Relaxed structures from a DFT study of these cases:
- an O vacancy with added 2 H near the interface of amorphous Al2O3 on bixbyite In2O3(001)
- an O vacancy near the interface of amorphous Al2O3 on bixbyite In2O3(001)

They can include metastable forms and reference structures, such as a clean host or a free molecule. Learned potentials proposed many of the starting structures, and made any amorphous part.

A periodic cell (Al44H2In48O137, charge +2), relaxed in r2SCAN:
231
Lattice="10.1571 0 0 0 10.1571 0 0 0 26.5713" pbc="T T T"
O 6.622 4.011 0.063
O 1.97 4.452 0.186
O 3.878 9.348 0.311
In 2.651 7.674 0.926
In 0.118 4.886 1.031
In 7.894 2.634 1.139
In 7.599 7.664 1.135
In 0.206 9.736 1.066
In 5.267 0.483 1.244
In 2.73 2.749 1.179
In 5.315 5.353 1.183
O 9.322 1.172 2.082
O 1.198 6.373 2.115
O 6.318 9.034 2.108
O 4.222 3.958 2.199
O 4 6.722 2.294
O 9.072 8.587 2.444
O 1.726 9.094 2.393
O 3.661 1.285 2.51
O 8.768 4.092 2.468
O 6.762 6.26 2.489
O 6.503 1.682 2.604
O 1.391 3.582 2.631
In 7.838 0.076 3.303
In 2.66 5.197 3.285
In 0.495 7.714 3.629
In 5.505 7.709 3.629
In 4.934 2.64 3.737
In 9.992 2.647 3.655
In 2.658 0.128 3.956
In 7.804 5.2 4.025
O 4.012 8.707 4.72
O 8.749 1.253 4.848
O 1.363 1.694 4.809
O 6.45 3.666 4.806
O 9.111 6.79 4.781
O 6.792 9.17 4.82
O 3.673 4.13 4.876
O 1.746 6.334 4.86
O 4.098 1.327 5.247
O 9.228 4.02 5.241
O 6.332 6.43 5.21
O 1.25 9.098 5.185
In 0.168 0.5 6.192
In 2.699 2.715 6.186
In 7.794 2.699 6.193
In 5.228 4.905 6.2
In 0.169 5.584 6.194
In 2.68 7.781 6.178
In 7.764 7.78 6.168
In 5.246 9.972 6.151
O 6.341 1.383 7.148
O 9.187 9.137 7.147
O 1.293 4.07 7.192
O 4.117 6.458 7.179
O 6.818 4.149 7.543
O 8.752 6.383 7.532
O 3.654 9.235 7.501
O 1.728 1.314 7.551
O 9.134 1.754 7.627
O 4.036 3.691 7.65
O 1.354 6.832 7.629
O 6.432 8.776 7.586
In 7.76 0.2 8.345
In 2.705 5.279 8.401
In 0.521 2.746 8.721
In 5.607 2.755 8.73
In 4.873 7.846 8.685
In 9.962 7.819 8.707
In 2.723 0.239 9.048
In 7.775 5.292 9.054
O 9.149 3.73 9.849
O 6.427 6.886 9.786
O 1.337 8.836 9.802
O 6.837 1.351 9.905
O 4.051 1.825 9.909
O 8.727 9.275 9.907
O 1.73 4.21 9.986
O 3.653 6.453 9.96
O 1.306 1.453 10.33
O 6.39 4.123 10.335
O 9.181 6.505 10.321
O 4.126 9.236 10.273
In 7.86 2.764 11.229
In 5.271 5.725 11.223
In 2.691 7.92 11.206
In 7.708 7.873 11.215
In 0.131 10.078 11.195
In 5.241 0.627 11.263
In 2.72 2.793 11.305
In 0.134 4.954 11.267
O 4.106 4.244 12.178
O 6.287 9.232 12.211
O 1.252 6.506 12.263
O 9.282 1.447 12.352
O 1.687 9.3 12.525
O 6.558 1.799 12.595
O 6.703 6.551 12.597
O 9.08 8.828 12.596
O 8.793 4.213 12.701
O 3.772 1.575 12.822
O 1.403 3.764 12.791
O 3.937 7.092 12.773
In 2.744 5.402 13.303
In 7.749 0.192 13.393
In 0.33 7.764 13.65
In 5.32 3.102 13.673
In 10.03 2.833 13.872
In 5.449 8.028 13.886
In 2.588 0.271 14.018
In 7.449 5.262 14.105
O 8.822 6.802 14.886
O 6.991 9.067 14.868
O 4.254 9.679 14.972
O 8.837 1.142 15.103
O 1.283 1.652 15.146
O 3.477 4.706 15.146
O 1.096 9.22 15.135
O 5.834 6.383 15.332
O 1.565 6.706 15.306
O 6.117 1.812 15.432
O 8.807 3.745 15.565
Al 7.732 2.317 15.825
Al 0.058 0.313 15.933
Al 7.977 8.06 15.858
Al 4.892 0.714 16.105
Al 4.814 5.277 16.157
Al 2.251 5.412 16.252
O 1.133 4.091 16.447
Al 0.736 7.903 16.409
O 9.344 8.958 16.54
O 3.623 1.851 16.773
Al 1.824 2.344 16.806
Al 9.687 4.804 16.98
O 5.335 3.884 17.222
O 3.547 5.849 17.404
O 7.108 7.68 17.363
O 0.512 1.156 17.509
O 0.019 6.528 17.468
O 5.657 10.058 17.489
O 7.901 2.022 17.648
O 7.932 4.918 17.605
H 8.745 1.517 17.75
H 6.017 4.228 17.823
O 1.413 8.588 17.895
Al 4.091 2.944 18.347
Al 5.804 8.44 18.321
Al 7.613 6.409 18.433
O 2.302 2.952 18.493
Al 8.193 3.524 18.72
O 9.876 3.973 18.681
O 4.14 7.984 18.838
Al 6.403 0.701 18.9
Al 0.066 7.751 18.965
Al 4.159 6.132 19.115
O 6.007 6.245 19.132
Al 0.705 0.602 19.242
Al 2.57 8.652 19.204
O 4.942 1.675 19.389
O 4.261 4.345 19.586
O 6.689 9.239 19.616
O 9.677 9.431 19.608
O 2.436 0.195 19.661
Al 1.13 3.517 19.677
O 6.836 3.708 19.714
O 8.775 6.894 19.672
O 7.617 1.271 20.075
O 1.508 7.45 20.076
O 0.255 2.028 20.241
Al 5.929 5.074 20.584
O 1.895 4.774 20.656
Al 8.177 9.711 20.705
Al 3.864 0.916 20.772
Al 6.445 2.428 20.995
O 4.28 6.275 21.007
O 2.996 2.36 21.427
Al 3.586 4.137 21.439
Al 8.445 6.711 21.437
Al 1.461 6.316 21.462
Al 9.343 2.146 21.726
O 7.208 5.558 21.695
O 3.678 9.366 21.7
O 5.48 1.099 21.761
O 5.397 3.812 21.78
O 7.784 8.309 21.858
O 9.96 6.039 22.035
O 9.122 0.409 22.064
O 7.791 2.871 22.077
Al 4.018 7.607 22.167
O 0.257 3.303 22.558
O 2.373 7.214 22.697
O 1.464 0.826 22.919
Al 1.939 2.697 22.954
Al 6.909 4.11 23.118
O 2.875 4.315 23.085
Al 2.895 9.997 23.17
Al 9.965 4.843 23.43
Al 6.887 8.226 23.432
Al 10.151 10.089 23.428
Al 5.666 1.077 23.516
O 5.192 7.639 23.472
O 0.101 8.413 23.91
O 6.84 9.938 24.037
O 4.026 0.826 24.082
O 6.147 2.63 24.146
O 8.416 4.559 24.143
O 6.105 5.293 24.147
O 7.939 7.244 24.413
O 0.913 5.731 24.49
Al 1.741 7.524 24.496
O 2.495 9.176 24.611
O 1.683 2.917 24.7
O 9.478 0.938 24.779
Al 4.847 6.25 24.912
Al 2.448 4.691 25.033
Al 7.471 5.643 25.304
O 3.148 6.667 25.311
Al 7.904 0.282 25.403
Al 9.429 7.668 25.391
Al 0.454 2.1 25.628
Al 5.358 3.147 25.642
O 4.232 4.511 25.577
Al 3.195 0.34 25.735
O 6.044 6.682 26.263
O 0.878 7.94 26.278
O 8.597 9.056 26.288
O 4.239 1.883 26.406
O 1.579 0.997 26.542
O 6.921 1.152 26.503
O 8.802 6.244 26.522
O 9.594 3.127 26.556

A periodic cell (Al44In48O137), relaxed in HSE06:
229
Lattice="10.1571 0 0 0 10.1571 0 0 0 26.5713" pbc="T T T"
O 9.558 3.126 0.009
O 6.475 3.912 0.21
O 1.93 4.412 0.17
O 3.855 9.385 0.345
In 2.654 7.687 0.923
In 0.101 4.875 1.041
In 7.6 7.685 1.149
In 0.203 9.759 1.084
In 7.865 2.615 1.16
In 2.709 2.752 1.205
In 5.332 5.364 1.244
In 5.258 0.494 1.261
O 9.307 1.174 2.115
O 1.186 6.366 2.121
O 6.305 9.033 2.129
O 4.178 3.984 2.232
O 3.993 6.733 2.309
O 1.71 9.099 2.413
O 3.644 1.294 2.538
O 8.749 4.089 2.484
O 6.773 6.283 2.518
O 9.064 8.601 2.469
O 6.478 1.664 2.643
O 1.368 3.586 2.65
In 7.822 0.076 3.331
In 2.639 5.2 3.306
In 0.484 7.711 3.639
In 9.975 2.647 3.678
In 5.502 7.719 3.656
In 4.907 2.644 3.758
In 2.646 0.126 3.981
In 7.793 5.197 4.05
O 3.999 8.705 4.74
O 1.346 1.688 4.828
O 6.432 3.666 4.816
O 9.1 6.787 4.8
O 6.779 9.162 4.844
O 8.739 1.255 4.865
O 3.653 4.122 4.899
O 1.726 6.337 4.869
O 6.317 6.423 5.226
O 1.24 9.096 5.199
O 4.081 1.32 5.265
O 9.206 4.02 5.257
In 0.151 0.494 6.217
In 2.681 2.705 6.217
In 7.773 2.693 6.218
In 5.21 4.898 6.226
In 0.149 5.582 6.222
In 2.663 7.776 6.204
In 7.749 7.772 6.2
In 5.226 9.965 6.185
O 6.333 1.369 7.151
O 1.273 4.061 7.202
O 4.091 6.448 7.188
O 9.171 9.128 7.166
O 3.635 9.221 7.519
O 1.71 1.301 7.568
O 9.121 1.742 7.633
O 6.795 4.138 7.551
O 8.729 6.374 7.551
O 1.326 6.825 7.636
O 6.407 8.764 7.603
O 4.02 3.684 7.661
In 7.748 0.185 8.379
In 2.682 5.269 8.432
In 4.852 7.828 8.723
In 9.944 7.81 8.75
In 0.499 2.735 8.752
In 5.578 2.736 8.757
In 2.689 0.216 9.083
In 7.749 5.281 9.084
O 6.406 6.866 9.812
O 1.323 8.813 9.84
O 6.801 1.335 9.888
O 4.017 1.792 9.913
O 9.118 3.716 9.857
O 8.722 9.252 9.927
O 1.695 4.182 9.981
O 3.628 6.449 9.955
O 1.268 1.426 10.337
O 6.358 4.109 10.321
O 9.166 6.48 10.326
O 4.098 9.213 10.281
In 7.823 2.745 11.242
In 5.2 0.592 11.299
In 2.683 2.756 11.34
In 0.112 4.936 11.301
In 5.24 5.695 11.263
In 7.699 7.848 11.262
In 2.68 7.912 11.267
In 0.124 10.054 11.271
O 4.054 4.204 12.162
O 6.283 9.196 12.207
O 1.235 6.493 12.297
O 9.214 1.419 12.354
O 6.512 1.765 12.546
O 6.712 6.491 12.607
O 9.078 8.8 12.626
O 1.702 9.306 12.582
O 8.747 4.194 12.688
O 3.958 6.997 12.721
O 3.735 1.527 12.813
O 1.34 3.75 12.768
In 2.719 5.355 13.328
In 7.686 0.174 13.443
In 5.307 3.051 13.703
In 0.343 7.769 13.702
In 9.933 2.821 13.878
In 5.452 7.91 13.906
In 2.595 0.31 14.164
In 7.417 5.2 14.169
O 7.021 8.943 14.848
O 4.301 9.47 14.845
O 8.843 6.721 14.929
O 1.091 1.668 15.041
O 8.732 1.048 15.159
O 3.439 4.766 15.164
O 1.072 9.243 15.174
O 6.103 1.654 15.256
O 5.839 6.262 15.345
O 1.597 6.749 15.309
O 8.717 3.664 15.566
Al 7.633 2.216 15.92
Al 7.997 7.989 15.885
Al 10.149 0.314 15.973
Al 4.882 0.575 15.957
O 3.389 1.487 16.182
Al 4.827 5.147 16.228
Al 2.248 5.456 16.31
O 1.14 4.093 16.396
Al 0.787 7.915 16.44
O 9.359 8.879 16.593
Al 1.865 2.293 16.666
Al 9.709 4.787 16.97
O 5.222 3.742 17.144
O 7.061 7.679 17.375
O 5.629 10.137 17.445
O 0.652 1.118 17.462
O 3.563 5.869 17.467
O 0.194 6.478 17.497
O 7.984 5.006 17.564
O 7.575 2.04 17.672
O 1.464 8.607 17.919
O 2.481 2.929 18.346
Al 5.841 8.594 18.294
Al 4.277 3.139 18.454
Al 8.086 3.5 18.547
Al 7.581 6.419 18.455
O 9.844 3.848 18.575
Al 6.598 0.903 18.723
O 4.223 8.046 18.849
Al 0.133 7.733 18.97
Al 4.23 6.204 19.146
Al 0.769 0.579 19.172
Al 2.631 8.661 19.212
O 6.054 6.286 19.275
O 5.05 1.753 19.41
Al 1.175 3.469 19.496
O 6.812 9.408 19.501
O 8.809 6.902 19.646
O 9.755 9.418 19.612
O 2.519 0.201 19.659
O 4.341 4.426 19.683
O 6.959 3.752 19.803
O 1.577 7.448 20.082
O 7.75 1.347 20.151
O 0.379 2.003 20.196
O 1.889 4.72 20.542
Al 6.021 5.054 20.609
Al 3.927 0.947 20.739
Al 8.237 9.746 20.65
Al 6.481 2.434 20.999
O 4.14 6.357 21.02
O 3.053 2.369 21.446
Al 3.596 4.159 21.421
Al 1.561 6.263 21.434
Al 8.492 6.726 21.406
Al 9.277 2.143 21.558
O 3.704 9.408 21.742
O 5.504 1.123 21.778
O 5.415 3.856 21.832
O 7.247 5.598 21.767
O 7.793 8.328 21.81
O 9.167 0.417 22.042
O 10.021 6.064 22.008
O 7.769 2.849 22.165
Al 3.986 7.659 22.195
O 0.188 3.306 22.474
O 2.354 7.246 22.733
O 1.481 0.869 22.945
Al 1.862 2.731 22.86
O 2.754 4.392 22.998
Al 6.927 4.12 23.146
Al 2.922 10.071 23.181
Al 9.987 4.855 23.38
Al 6.89 8.261 23.376
Al 0.003 10.141 23.418
Al 5.69 1.119 23.521
O 5.203 7.638 23.472
O 0.114 8.47 23.941
O 6.849 9.958 24.031
O 4.063 0.851 24.127
O 6.151 2.65 24.211
O 8.448 4.626 24.153
O 6.13 5.305 24.199
O 7.946 7.337 24.414
O 0.9 5.766 24.502
Al 1.753 7.565 24.486
O 1.607 2.972 24.63
O 2.509 9.22 24.612
O 9.47 0.952 24.795
Al 4.835 6.249 24.928
Al 2.382 4.689 25.008
Al 7.512 5.766 25.239
Al 7.904 0.283 25.405
O 3.152 6.732 25.373
Al 9.452 7.724 25.401
O 4.165 4.518 25.475
Al 0.433 2.137 25.614
Al 3.192 0.365 25.745
Al 5.292 3.17 25.654
O 6.048 6.665 26.292
O 0.881 7.995 26.312
O 8.605 9.078 26.321
O 4.205 1.902 26.44
O 1.565 1.046 26.544
O 8.8 6.286 26.52
O 6.928 1.1 26.551

A periodic cell (Al44In48O138), relaxed in r2SCAN:
230
Lattice="10.1571 0 0 0 10.1571 0 0 0 26.5713" pbc="T T T"
O 9.586 3.121 0.001
O 6.552 3.962 0.141
O 1.954 4.471 0.188
O 3.863 9.364 0.33
In 2.64 7.676 0.909
In 0.095 4.893 1.021
In 7.878 2.622 1.144
In 7.579 7.676 1.128
In 0.196 9.749 1.059
In 2.704 2.757 1.176
In 5.298 5.357 1.188
In 5.256 0.494 1.253
O 9.31 1.172 2.102
O 1.175 6.376 2.12
O 6.298 9.036 2.121
O 4.186 3.973 2.216
O 3.979 6.731 2.296
O 1.708 9.099 2.399
O 3.638 1.293 2.523
O 8.748 4.095 2.474
O 6.746 6.27 2.496
O 9.052 8.594 2.452
O 6.483 1.679 2.63
O 1.369 3.584 2.638
In 7.819 0.074 3.315
In 2.635 5.201 3.29
In 0.474 7.719 3.631
In 5.485 7.712 3.636
In 4.903 2.643 3.744
In 9.968 2.652 3.663
In 2.634 0.13 3.963
In 7.781 5.202 4.029
O 3.987 8.706 4.729
O 1.336 1.695 4.819
O 6.424 3.668 4.81
O 9.087 6.795 4.788
O 6.766 9.171 4.834
O 8.723 1.259 4.858
O 3.644 4.129 4.889
O 1.721 6.338 4.866
O 9.2 4.024 5.249
O 6.307 6.429 5.216
O 1.226 9.101 5.192
O 4.07 1.324 5.259
In 0.139 0.501 6.207
In 2.67 2.711 6.204
In 7.762 2.702 6.209
In 5.204 4.902 6.215
In 0.139 5.59 6.209
In 2.654 7.783 6.194
In 7.738 7.781 6.185
In 5.214 9.966 6.173
O 9.157 9.137 7.149
O 6.308 1.38 7.158
O 1.261 4.069 7.195
O 4.091 6.457 7.182
O 6.788 4.149 7.548
O 8.719 6.384 7.543
O 3.621 9.23 7.518
O 1.696 1.311 7.565
O 9.101 1.752 7.631
O 1.322 6.834 7.635
O 6.397 8.767 7.601
O 4.007 3.683 7.655
In 7.722 0.203 8.371
In 2.68 5.276 8.416
In 0.477 2.75 8.741
In 4.846 7.833 8.722
In 9.937 7.828 8.734
In 5.563 2.746 8.758
In 2.678 0.23 9.079
In 7.742 5.299 9.08
O 6.394 6.883 9.833
O 1.312 8.834 9.833
O 6.781 1.345 9.924
O 3.995 1.818 9.936
O 9.099 3.73 9.851
O 8.701 9.274 9.895
O 1.705 4.193 9.976
O 3.631 6.432 9.959
O 1.248 1.456 10.334
O 6.332 4.134 10.304
O 9.166 6.511 10.327
O 4.098 9.23 10.28
In 2.692 7.911 11.246
In 7.675 7.886 11.246
In 0.078 10.111 11.232
In 5.176 0.628 11.322
In 7.761 2.794 11.272
In 0.126 4.953 11.268
In 5.242 5.681 11.3
In 2.668 2.779 11.351
O 6.247 9.225 12.227
O 9.153 1.469 12.349
O 4.124 4.141 12.262
O 1.256 6.511 12.269
O 1.685 9.321 12.544
O 6.38 1.922 12.616
O 8.749 4.23 12.63
O 6.794 6.461 12.628
O 9.027 8.891 12.573
O 4.002 6.966 12.693
O 1.356 3.773 12.761
O 3.607 1.455 12.854
In 7.614 0.247 13.435
In 2.705 5.389 13.403
In 0.363 7.88 13.577
In 4.905 2.884 13.907
In 9.95 2.853 13.901
In 5.502 7.817 13.943
In 2.534 0.21 14.225
In 7.895 5.411 14.179
O 9.071 7.064 14.91
O 6.992 9 14.862
O 4.15 9.167 14.917
O 6.709 3.678 15.006
O 3.827 4.577 14.977
O 8.632 1.269 15.146
O 1.043 1.617 15.067
O 5.807 1.324 15.155
O 0.984 9.179 15.165
O 6.216 6.252 15.328
O 9.306 4.238 15.381
O 1.793 6.545 15.367
Al 7.211 2.128 15.802
Al 8.004 8.119 15.937
Al 4.745 0.25 16.026
Al 10.06 0.363 16.002
O 3.303 1.254 16.193
Al 2.786 5.292 16.248
Al 5.986 4.772 16.271
Al 0.78 7.784 16.352
O 1.553 4.023 16.479
Al 1.901 2.21 16.729
O 9.293 9.038 16.683
Al 10.124 4.804 16.824
O 5.091 3.602 17.162
O 7.543 4.898 17.407
O 10.112 6.514 17.425
O 7.094 7.672 17.401
O 0.608 1.137 17.493
O 5.59 9.988 17.499
O 7.447 2.015 17.559
O 3.479 5.898 17.673
O 1.445 8.517 17.838
Al 8.045 3.469 18.409
O 9.806 3.924 18.413
Al 7.606 6.35 18.403
Al 5.85 8.46 18.423
O 2.476 2.79 18.466
Al 4.235 3.107 18.543
Al 6.563 0.835 18.708
Al 0.074 7.757 18.91
O 4.207 8.053 18.988
Al 0.74 0.611 19.203
Al 4.211 6.192 19.203
Al 2.577 8.625 19.159
O 6.069 6.336 19.295
O 5.041 1.705 19.419
Al 1.143 3.509 19.46
O 8.801 6.839 19.625
O 6.808 9.369 19.556
O 9.739 9.424 19.609
O 2.463 0.163 19.666
O 4.385 4.399 19.733
O 7.02 3.754 19.77
O 7.738 1.333 20.078
O 1.502 7.449 20.056
O 0.317 2.075 20.172
O 1.869 4.717 20.55
Al 6.054 5.034 20.595
Al 3.925 0.912 20.745
Al 8.23 9.755 20.653
Al 6.514 2.41 20.968
O 4.142 6.3 21.075
Al 1.518 6.281 21.398
Al 8.486 6.716 21.39
O 3.082 2.356 21.482
Al 3.635 4.166 21.46
Al 9.317 2.174 21.592
O 5.537 1.097 21.77
O 5.463 3.825 21.831
O 7.249 5.589 21.776
O 7.818 8.321 21.82
O 3.709 9.405 21.752
O 9.17 0.437 22.028
O 10.001 6.05 22.013
O 7.794 2.842 22.144
Al 3.975 7.651 22.192
O 0.227 3.304 22.525
O 2.327 7.247 22.705
Al 1.908 2.729 22.899
O 1.476 0.868 22.952
Al 6.924 4.103 23.129
O 2.817 4.38 23.05
Al 2.917 10.065 23.181
Al 9.971 4.856 23.391
Al 6.901 8.233 23.375
Al 10.152 10.133 23.406
Al 5.697 1.095 23.51
O 5.199 7.632 23.474
O 0.097 8.461 23.927
O 6.855 9.934 24.029
O 4.066 0.841 24.124
O 6.165 2.627 24.2
O 8.438 4.584 24.162
O 6.114 5.28 24.187
O 7.939 7.283 24.412
O 0.883 5.764 24.506
Al 1.736 7.556 24.457
O 2.505 9.204 24.608
O 1.663 2.961 24.673
O 9.471 0.947 24.788
Al 4.845 6.268 24.899
Al 2.414 4.717 25.019
Al 7.495 5.7 25.263
O 3.14 6.699 25.316
Al 7.903 0.277 25.396
Al 9.439 7.691 25.384
Al 0.445 2.122 25.601
Al 5.325 3.166 25.644
O 4.198 4.526 25.555
Al 3.199 0.352 25.737
O 6.04 6.689 26.273
O 0.872 7.975 26.296
O 8.597 9.06 26.3
O 4.225 1.901 26.434
O 1.574 1.029 26.538
O 6.932 1.107 26.54
O 8.794 6.262 26.524
